Calculated properties

An O atom (neighbours Ga at 1.81 Å (which has 4 O), Ga at 1.84 Å (4 O), Zn at 2.11 Å (4 O); 3.52 Å from the defect) at an O vacancy (charge +2; the missing O was bonded to 2 Ga and 1 Zn; nearest metals Zn at 2.5 Å, Ga at 2.9 Å, Ga at 2.9 Å, Zn at 2.9 Å and Ga at 3.1 Å) in amorphous Ga-Zn oxide (Ga:Zn = 1:1) (1 eV broadening, energy scale calibrated to ZnO's measured peak) was studied in LAK with a full core hole on r²SCAN geometries (remark: such values missed their lab check; a learned potential made the glass; includes a lasting rearrangement of the glass), where its onset of the O K-edge absorption (where the cross-section reaches 0.25 Mb) equals 532.08 eV, its centroid of the O K-edge absorption (over 528 to 548 eV) equals 538.46 eV, its peak energy of the O K-edge absorption (1st of 3 peaks) equals 534.5 eV, its peak energy of the O K-edge absorption (2nd of 3 peaks) equals 538.0 eV and its peak energy of the O K-edge absorption (3rd of 3 peaks) equals 541.5 eV. Within PBE0-D3(BJ) on r²SCAN+rVV10 geometries, one HF molecule in borosilicate glass with a 4:15 molar ratio of boron to silicon (model composition Si30B8O72) (at one cell's bottleneck, in a ring of 8 Si and 8 O atoms, centred 2.22 Å from the nearest atom of the undisturbed glass, closest contact H to O 1.70 Å) (remark: not checked against measurements; the glass is a bond-switching model) is found to have a barrier to permeation (highest point of the easiest path through the glass, relative to the free gas) of 0.10 eV and a barrier to diffusion (highest point of the easiest path through the glass, relative to the lowest site) of 0.58 eV. Within HISS, a Si dangling bond (backed by two Si and one O) near the interface of SiO2 on Si0.75Ge0.25(001) strained to Si (0.7 Å into the Si0.75Ge0.25 from interface 2, total charge +1, reaction: Si-F → bare Si + F in a nearby bond) (remark: one path at one site in one model; more than one step, with one saddle converged; not checked against measurements) is found to have a reverse barrier of 1.50 eV. N on O's site in α-Al2O3 (space group R-3c) (net spin 0 μB at charge +1 and 1 μB at charge 0) was studied in HSE06 (remark: the spin is unsure), where its mass-weighted displacement ΔQ between the charge states (+1/0) equals 3.87 amu^½ Å and its largest displacement of an atom between the charge states (+1/0) equals 0.73 Å. Within HSE06-D3(BJ), the band of the rock of NH2 bonded to Si (mixed with the bend of CH bonded to two C and Ru; 2 modes per cell) at the reacting site after the step N-H* + RuCp2 → N-Ru(C5H5)* + CpH on β-Si3N4(0001) (NH2: 6.0 nm⁻², NH: 6.0 nm⁻²) (A_cell = 1.5 nm²) (remark: not checked against measurements; the product may have lower forms) is found to have an infrared intensity (per cell, field normal to the surface) of 35 km/mol. Co(acac)2 adsorbed on Si-terminated CoSi2(111) precovered with 6.1 Co per nm² (1.49 nm² cell, acac: acetylacetonate) was studied in rev-vdW-DF2, where its longest C-O bond length within the adsorbate equals 1.38 Å. Within PW6B95-D3(BJ)//ωB97X-D3(BJ), the reactant complex of the gas-phase abstraction Rh(MeCp)(chd) + Cl → Rh(cyclo[CH2CHCHCHCHCH])(MeCp) + HCl (doublet; chd: 1,3-cyclohexadiene) (remark: not checked against measurements) is found to have an enthalpy at 298 K relative to the separated reactants of -179.0 kJ/mol. One impact of a neutral 25 eV Ar atom on H-terminated Si(111) with 5.2 H per nm² replaced by F (incident along the surface normal, aim point 0.1 Å from the topmost Si, trajectory 0.10 Å from H (1.5 Å above the top) and 0.10 Å from a top Si, T = 0 K, depth measured down from the topmost host atom (negative above)) was studied in r²SCAN molecular dynamics (remark: one trajectory, not a mean), where its depth of the projectile (at 35.3 fs) equals -1.27 Å, its depth of the projectile (at 46.9 fs) equals -0.67 Å, its depth of the projectile (at 114.7 fs) equals 0.00 Å, its depth of the projectile (at 195.7 fs) equals -0.51 Å, its depth of the projectile (at 249.7 fs) equals -1.72 Å and its depth of the projectile (at 291.7 fs) equals -2.96 Å. Within PBEsol on r²SCAN geometries, solute Ca atoms in TiN (titanium nitride) (space group #225) (element-rich limits at μ_i = μ_i(pure element) or where a vacancy formation energy reaches zero, other compounds neglected) (remark: the same calculation in r2SCAN missed its lab check) is found to have an equilibrium activation energy of diffusion by Ti vacancies, from its most stable site (Ti-rich) of 6.38 eV and an equilibrium activation energy of diffusion by Ti vacancies, from its most stable site (N-rich) of 3.84 eV. Within PBEsol on HSE06 geometries, a Ga dangling bond (backed by two As and one O) (charge -1; 0.2 Å into the GaAs from the interface; nearest its centre are Ga at 0.0 Å, O at 2.3 Å and As at 2.6 Å) in a stack of Al2O3/GaAs(001) stack (Ga-terminated substrate) (remark: atoms' shifts narrowly missed their lab check; one small model of the interface; includes a wider rearrangement of the stack) is found to have an initial-state Al 2p binding-energy shift caused by the defect (one atom 3.3 Å from the defect's centre) of -0.42 eV, an initial-state O 1s binding-energy shift caused by the defect (one atom 3.3 Å from the defect's centre) of -0.08 eV, an initial-state O 1s binding-energy shift caused by the defect (one atom 3.4 Å from the defect's centre) of -0.52 eV, an initial-state O 1s binding-energy shift caused by the defect (one atom 3.6 Å from the defect's centre) of 0.12 eV, an initial-state Al 2p binding-energy shift caused by the defect (one atom 3.7 Å from the defect's centre) of -0.02 eV and an initial-state Ga 2p binding-energy shift caused by the defect (mean over 2 atoms 3.8 Å from the defect's centre) of -0.47 eV. Within LDA, C-doped monoclinic ZrO2 (P21/c) with C on 3.12% of anion sites and charge-compensating vacancies on 3.12% of O sites (Zr32C2O60 supercell, cell shape and volume relaxed to zero stress) (remark: not checked against measurements) is found to have a mean optical permittivity of 5.58. An isolated 3.1 nm thick (0001) slab of intermetallic Pd2Al3 (space group #164) (conduction along [11-20] at 300 K, partitioned by atomic-sphere projection weights, slab of 30 atomic layers cleaved to leave Al 1.02 Å above the underlying Pd plane on each face) was studied in r2SCAN, where its share of the ballistic conductance carried by surface states (over 75% of their weight within 5 Å of the surface) equals 0.0 %. Within LAK ΔSCF on r²SCAN geometries, an O atom (neighbours Ga at 1.95 Å (which has 5 O), Zn at 1.96 Å (4 O), Zn at 2.00 Å (4 O), In at 2.10 Å (4 O)) in amorphous In-Ga-Zn oxide (In:Ga:Zn = 2:1:2) (defect-free, quenched sample 7) (remark: not checked against measurements; a learned potential made the glass) is found to have a core-level O 1s binding-energy shift (relative to its element's mean in the defect-free film) of 0.56 eV. Within r²SCAN on r²SCAN+rVV10 geometries, the reaction Ga-O + HCl → Ga-Cl + H-O of one molecule with one Ga-O bond in InGaZnO4 in the amorphous state (min. found across such bonds) (remark: the same calculation in r2SCAN+rVV10 missed its lab check on reaction energies; a learned potential made the glass; the search is unsure in glasses with a metal; includes a lasting rearrangement of the glass) is found to have a reaction energy (from the free gas and the empty glass, negative if favourable) of -0.63 eV. Within rev-vdW-DF2, the reaction Ru(acac)2(CO)2* → Ru(acac)(CO)2* + acac* on Ru(0001) precovered with 5.7 CO per nm² (1.59 nm² cell, acac: acetylacetonate) (remark: this method missed its lab check on clean surfaces' barriers; a lower path may have been missed; any barrier to entering the layer is left out; DFT didn't follow the whole path) is found to have an energy of the transition state relative to the gas-phase reactant of -1.91 eV. the reaction MoO2(acac)2* → MoO(acac)2* + O* on Mo(110) precovered with 11.4 Si per nm² (1.75 nm² cell, acac: acetylacetonate) was studied in RPBE//rev-vdW-DF2 (remark: the surface itself rearranges; only an estimate, as no saddle converged), where its activation barrier from the adsorbed reactant equals 2.16 eV and its energy of the transition state relative to the gas-phase reactant equals 0.54 eV. surface Al(C2H5)3 splitting into Al(C2H5)2 and C2H5, all adsorbed, on Al/Sc-terminated Al3Sc(111) precovered with 2.5 acac per nm² (2.03 nm² cell, acac: acetylacetonate) was studied in rev-vdW-DF2 (remark: this method missed its lab check on clean surfaces' barriers; the layer rearranges into a higher form than its reference, and a lower one may exist), where its activation barrier from the adsorbed reactant equals 0.66 eV. Bi_Ge in rutile germanium dioxide was studied in DD-RSH-CAM, where its distance from the Bi atom to its nearest neighbour, O (charge +1) equals 2.02 Å, its displacement of the Bi atom from the lattice site (charge +1) equals 0.00 Å, its distance from the Bi atom to its nearest neighbour, O (charge 0) equals 2.11 Å, its displacement of the Bi atom from the lattice site (charge 0) equals 0.00 Å, its distance from the Bi atom to its nearest neighbour, O (charge -1) equals 2.18 Å and its displacement of the Bi atom from the lattice site (charge -1) equals 0.13 Å. Within HSE06, the Sc_Zr–Ge_Zr complex in monoclinic zirconia (space group #14) (charge 0, spin 1/2, about C1 symmetry, nucleus: Zr with 7 O at 2.04 to 2.32 Å, 3.68 Å from the atom with the most spin) (remark: a lower, rearranged state exists) is found to have a quadrupole coupling eQVzz/h of ⁹¹Zr of -30.1 MHz, a field-gradient asymmetry η of 0.31, a net spin on the atom (in its Voronoi cell) of -0.001 electrons, a net s spin on the atom (in its PAW sphere) of -0.001 electrons and a net d spin on the atom (in its PAW sphere) of -0.001 electrons. Within r²SCAN with a full core hole, an O atom (neighbours Ga at 1.86 Å (which has 4 O), Ga at 1.90 Å (4 O), Ga at 1.92 Å (4 O); 3.82 Å from the defect) at an O vacancy (charge +2; the missing O was bonded to 1 In and 2 Ga; nearest metals In at 1.9 Å, Ga at 2.0 Å, Ga at 2.6 Å, Ga at 2.7 Å and In at 3.3 Å) in a-InGaO (In:Ga = 1:5) (1 eV smearing, energy calibration from the experimental ZnO peak position) (remark: such values missed their lab check; a learned potential made the glass; includes a lasting rearrangement of the glass) is found to have an onset of the O K-edge absorption (where the cross-section reaches 0.25 Mb) of 533.41 eV, a centroid of the O K-edge absorption (over 528 to 548 eV) of 538.64 eV, a peak energy of the O K-edge absorption (1st of 2 peaks) of 535.7 eV and a peak energy of the O K-edge absorption (2nd of 2 peaks) of 539.1 eV. A Si atom (bonded to 1 O at 1.64 Å, 2 N at 1.76 to 1.77 Å and 1 C at 1.85 Å; 3.5 Å from the defect's centre; 0.8 Å into the 4H-SiC from the interface) at interstitial H (charge -1; 3.8 Å into the 4H-SiC from the interface) in a stack of nitrided SiO2/4H-SiC(11-20) was studied in HSE06 ΔSCF (remark: atoms' shifts narrowly missed their lab check; one small model of the interface; the frozen core made Si's shifts 12% too large in test molecules), where its core-level Si 2p binding-energy shift (relative to the same atom without the defect) equals -0.53 eV. Within DD-PBE0 on HSE06 geometries, Ti_i in zinc-blende gallium arsenide (charge +1, spin 3/2, about Td symmetry, nucleus: Ga with 4 As at 2.45 to 2.46 Å, 6.21 Å from the atom with the most spin, mean of 12 alike) (remark: the isotropic part lacks core polarization) is found to have an isotropic ⁶⁹Ga hyperfine coupling a of 3.31 MHz and an axial ⁶⁹Ga hyperfine coupling b (A∥ = a + 2b) of 0.12 MHz. Mo(C6H6)2 on the Mo/Si-terminated (110) surface of tetragonal MoSi2 was studied in rev-vdW-DF2 (remark: this method missed its lab check on binding energies), where its harmonic free energy of adsorption at 10 Pa (200 °C) equals 0.33 eV, its harmonic free energy of adsorption at 10 Pa (300 °C) equals 0.57 eV and its harmonic free energy of adsorption at 10 Pa (400 °C) equals 0.81 eV. A Zn atom (bonded to 3 O; to 4 O without the defect; 2.46 Å from the defect) at an O vacancy (charge 0; the missing O was bonded to 5 Zn; nearest metals Zn at 1.7 Å, Zn at 1.8 Å, Zn at 2.0 Å, Zn at 2.1 Å and Zn at 2.5 Å) in a-InZnO (In:Zn = 1:2) was studied in r2SCAN (remark: not checked against measurements; a learned potential made the glass; it may ionize in a larger cell; with the core hole its sign may differ), where its initial-state Zn 1s binding-energy shift (relative to its element's mean in the defect-free film) equals 0.60 eV and its initial-state Zn 1s binding-energy shift (relative to the same atom without the defect) equals 0.48 eV. Within PBE0-D3(BJ)/SMD//B3LYP-D4 with no outer waters, the aqueous conversion of [Ni(C2H3O2)3(H2O)3]⁻ (octahedral, triplet, ligand bound by 3 carboxyl O) to [Ni(C2H3O2)3(H2O)]⁻ (octahedral, triplet, ligand bound by 5 carboxyl O) (balanced by liquid water; ligand, in any protonation state: acetate) (remark: not checked against measurements) is found to have a standard Gibbs energy change at 25 °C of -4.0 kJ/mol. An In atom (bonded to 6 O; 2.24 Å from the defect) at an O vacancy (charge +2; the missing O was bonded to 1 In and 2 Ga; nearest metals In at 2.2 Å, Ga at 2.4 Å, Ga at 2.8 Å, In at 2.9 Å and In at 3.4 Å) in amorphous In-Ga oxide (In:Ga = 1:1) was studied in r2SCAN (remark: such values missed their lab check, which had only other elements; a learned potential made the glass; includes a lasting rearrangement of the glass), where its quadrupole coupling C_Q of ¹¹⁵In equals 219 MHz and its field-gradient asymmetry η equals 0.59. an O vacancy with added S near the interface of amorphous La2O3 on amorphous SiO2 (0.5 Å into the amorphous La2O3 from interface 1) was studied in r2SCAN (remark: one site in one model; the glass itself may hold the carrier; includes a wider rearrangement of the stack; the same calculation in HSE06 missed its lab check), where its transition level above valence band of amorphous La2O3 (+2/0) equals 0.91 eV. The reaction Sn* + 4 F* + iPrOH(g) → Sn vacancy + SnF3(OiPr)(g) + HF(g) at a top Sn atom (originally bonded to 5 O and 1 F) on fluorinated rutile SnO2(110), with 9.3 F per nm² (1.29 nm² cell) was studied in r²SCAN+rVV10 (remark: this method missed its lab check on which materials etch; sensitive to the slab's thickness), where its overall reaction energy per atom removed equals 6.06 eV. Within r²SCAN+rVV10, Ta_i in ordered Ga0.5Al0.5Sb (space group #115) (alloy with ordered site occupancies) is found to have a distance from the Ta atom to its nearest neighbour, Ga (charge +2) of 2.74 Å, a distance from the Ta atom to its nearest neighbour, Ga (charge +1) of 2.64 Å and a distance from the Ta atom to its nearest neighbour, Ga (charge 0) of 2.60 Å. Within HSE06 ΔSCF on r²SCAN geometries, an O atom (of a hydroxyl; neighbours In at 2.21 Å (which has 6 O), In at 2.25 Å (6 O), In at 2.30 Å (6 O); H at 1.018 Å; 1.02 Å from the defect) at interstitial H (charge +1; as a hydroxyl; nearest metals In at 2.5 Å, In at 2.6 Å, In at 2.6 Å, In at 2.7 Å and Ga at 2.8 Å) in amorphous In-Ga-Zn-O (In:Ga:Zn = 4:1:1) (remark: a learned potential made the glass; without the cell's charged background, about 0.2 eV higher per unit of positive charge) is found to have a core-level O 1s binding-energy shift (relative to its element's mean in the defect-free film) of 1.55 eV. Within LAK on r²SCAN geometries, an O atom (bonded to 1 In, 1 Ga and 2 Zn; 2.74 Å from the defect) at an O vacancy (charge +2; the missing O was bonded to 2 In and 1 Zn; nearest metals Zn at 2.4 Å, Zn at 2.6 Å, In at 2.7 Å, In at 3.0 Å and In at 3.1 Å) in amorphous In-Ga-Zn oxide (In:Ga:Zn = 2:1:3) (remark: such values missed their lab check; a learned potential made the glass) is found to have a quadrupole coupling C_Q of ¹⁷O of -1.82 MHz. Within LAK on r²SCAN geometries, a Ga atom (neighbours O at 1.84, 1.90 and 1.91 Å; nearest metal In at 3.03 Å; 1.87 Å from the defect) with the most spin in its sphere at an O vacancy with one H 2.2 Å away (charge 0; as H on metal; the missing O was bonded to 2 In and 1 Ga; the metals nearest to the vacant site are In at 1.7 Å, Ga at 1.9 Å, In at 2.9 Å, Zn at 3.2 Å and In at 3.4 Å) in amorphous In-Ga-Zn-O (In:Ga:Zn = 3:1:1) (remark: not checked against measurements; a learned potential made the glass; it may ionize in a larger cell; the isotropic part lacks core polarization; this form is never the stable one in HSE06) is found to have an isotropic ⁶⁹Ga hyperfine coupling of 1203 MHz, a principal ⁶⁹Ga hyperfine value (smallest in size) of 1152 MHz, a principal ⁶⁹Ga hyperfine value (middle in size) of 1154 MHz and a principal ⁶⁹Ga hyperfine value (largest in size) of 1304 MHz.